First-principles data

When a C atom (bonded to H and 2 C, and to Ir of the surface; one of 2 alike) of intact adsorbed pyrrole on bare Ir(111) (coverage 0.98 per nm²) is calculated with r2SCAN+rVV10, the C–H bond length is 1.08 angstrom, the d_min(C–C) is 1.43 angstrom, the length of the longest carbon–carbon bond is 1.48 angstrom, the adsorbate–surface C–Ir bond length is 2.17 angstrom and the height relative to the topmost heavy atom of the surface before adsorption is 2.2 angstrom.

When interstitial Ti in c-BP is calculated with HSE (remark: a lower state may be missing; this method missed its lab check on levels), the emission FWHM at room temperature for electron capture in charge state +2 is 0.19 eV.

We ran scalar-relativistic PBE0 on a free pair of neutral zirconium and lead atoms (lowest-energy state found, with respect to the isolated atoms) (remark: not checked against measurements) and found that its E_int at R = 0.35 Å is 10995.0 eV, its E_int at R = 0.4 Å is 7574.0 eV, its E_int at R = 0.45 Å is 5301.1 eV, its E_int at R = 0.5 Å is 3794.2 eV, its E_int at R = 0.6 Å is 2093.3 eV and its E_int at R = 0.7 Å is 1230.6 eV.

We ran r²SCAN on wurtzite ZnO with Se on 8.33% of the anion sites (stress-free, Zn48O44Se4 cell) (remark: not checked against measurements) and found that its square of the thickness-mode electromechanical coupling factor k_t is 6.7 %.

We ran rev-vdW-DF2 on splitting of CH2CH* into CH2* + CH* on the mixed aluminum/nickel-terminated NiAl(110) surface (remark: this method missed its lab check) and found that its E_TS − E_IS, with the adsorbed reactant as initial state is 1.15 eV.

We ran PBEsol on rescaled r2SCAN geometries (VASP) on Tl substituting for Al at an intrinsic stacking fault (ISF) on (111) in cubic AlN in F-43m, no. 216 (q = 0) (remark: not checked against measurements) and found that its segregation energy at the site closest to the fault plane (negative = bound) is 0.256 eV and its E_seg at the most stable site near the fault, negative for binding is -0.003 eV.

When an ordered monolayer of the thiol C6HF5S (R-SH → RS* + ½ H2, R = pentafluorophenyl) on bare Cu(111) surface (Γ = 3.04 molecules nm⁻², 1/cell) is calculated with rev-vdW-DF2 (remark: not checked against measurements; without the metal adatoms that real thiolates bind), the average reaction energy per adsorbate (uncoated surface and gas as reference, negative = favourable) is -1.39 eV and the energy change per unit area on reaction of the gas with the uncoated surface (negative if energy is released) is -4.2 eV/nm².

When a free-standing (100) film of 5 cation layers cut from monoclinic (P21/c) ZrO2 (bare) is calculated with r2SCAN+rVV10 (remark: the same calculation in HSE06 missed its lab check; the k-mesh can miss a band edge), the ionisation energy I from bulk E_v at the face with higher E_vac is 7.78 eV and the ionisation energy from the bulk band edge (face with the lower vacuum level) is 7.51 eV.

We ran r²SCAN on zinc blende AlN with Y on 8.33% of the cation sites (stress-free, one quasi-random Al44Y4N48 cell) (remark: the same calculation in HSE06 missed its lab check) and found that its calculated E_g (counting any defect levels) is 3.56 eV.

When the initial uptake of triethylaluminium with no inhibitor on pair of bare Ru(0001) and, as its reference, amorphous SiO2 with 4.1 OH/nm² (precursor partial pressure 10 Pa) is calculated with transition-state theory on rev-vdW-DF2//r2SCAN+rVV10 (no better than guessing on published processes) (remark: this method missed its lab check on sticking probabilities; first steps on ideal surfaces, not a film's selectivity; one patch of a glass that a learned potential made; the slab has a lower form; this approach missed its lab check on selectivity; uptake on Ru(0001) may be too high), the log10 of the ratio of the uptake rate on Ru(0001) to that on SiO2 at 150 °C is 0.0, the log10 of the ratio of the uptake rate on Ru(0001) to that on SiO2 at 250 °C is 0.0 and the log10 of the ratio of the uptake rate on Ru(0001) to that on SiO2 at 350 °C is 0.1.

We ran harmonic transition-state theory on rev-vdW-DF2 on the dissociation of adsorbed CHNH2 into adsorbed NH2 and CH on the Si-terminated (112) surface of tetragonal WSi2 (remark: this method missed its lab check on barriers; the surface itself rearranges) and found that its log10(k_f/s⁻¹) at 200 °C is 6.5, its log10(k_f/s⁻¹) at 300 °C is 7.6, its log10(k_f/s⁻¹) at 400 °C is 8.4 and its lg(k_rev/s⁻¹) at 300 °C, site-normalised, unit coverages is -6.0.

When SiI2N(C(CH3)(NCH3))(CH3) adsorbed on Co/Si-terminated CoSi2(110) is calculated with rev-vdW-DF2 (remark: some starts fell apart, so it may be short-lived), the nearest surface Si distance from adsorbate N is 1.91 angstrom, the nearest surface Co distance from adsorbate Si is 2.17 angstrom, the shortest adsorbate-surface Si-Si bond length is 2.83 angstrom, the nearest surface Co distance from adsorbate I is 2.67 angstrom, the longest intra-adsorbate C-N bond length is 1.47 angstrom and the d(C–C) in the adsorbate is 1.50 angstrom.

We ran DD-PBE0 on HSE06 geometries on a Si self-interstitial in zinc-blende SiGe (an ordered alloy, charge +1, spin 1/2, about C1 symmetry, nucleus: Ge with 5 Si at 2.39 to 2.76 Å and 2 Ge at 2.49 to 2.77 Å, part of the defect, 2.39 Å from the atom with the most spin) (remark: this charge is never the stable one; sensitive to the k-mesh) and found that its ∫(ρ↑ − ρ↓) dV over the atom's Voronoi cell is 0.057 electrons.

We ran LAK on r2SCAN geometries on a Zn atom (bonded to 5 O; 2.52 Å from the defect) at interstitial H (charge -1; as a hydroxyl; nearest metals Zn at 2.5 Å, In at 2.6 Å, In at 2.8 Å, In at 2.9 Å and In at 2.9 Å) in amorphous oxide of In and Zn in the atomic ratio 5:1 (remark: such values missed their lab check; a learned potential made the glass; it may ionize in a larger cell; metals trap two of the electrons, and in HSE06 such forms are almost never as stable as charge +1; includes a lasting rearrangement of the glass; the sign means little, as η is near 1) and found that its ⁶⁷Zn quadrupole coupling constant (C_Q) is -13.2 MHz.

When Al-adsorbed hcp Ru(0001) surface with one Al adatom per surface cell (101 Å² surface supercell) is calculated with LAK + Boltzmann transport (remark: the same calculation in r2SCAN missed its lab check), the drift-momentum loss fraction 1 − p on electron scattering (specular = 0) is 0.327, the resistivity size-effect coefficient per surface, Δρ × t, thick-film limit is 2.35 μΩ cm nm, the σ_diff per defect is 29.6 Å² and the Δ(ρd) at 1 defect/nm², relative to the clean surface is 2.12 μΩ cm nm.

We ran ωB97M-V/C-PCM//B3LYP-D4 on the aqueous reaction H2O + SiH(GeH3)3 → SiH(OH)(GeH3)2 + GeH4 (undissociated molecules at 1 mol/L in pure water, no explicit solvent) (remark: checked against only a few measurements) and found that its reaction free energy at 25 °C is -53.7 kJ mol⁻¹.